Formula, Space group, Method, Average distance from W to its 5 nearest neighbors [Å]
W2SeSO8, Cm, r²SCAN, 2.007